Crystal  Symmetry  Method  Remark  E_mix (ref. Y2Fe2CSi2 and La2Fe2CSi2, both C2/m) [meV per atom]
LaYFe2CSi2  Cm  DFT (LDA)  doubtful: it includes the strain energy of another functional's geometry  30.45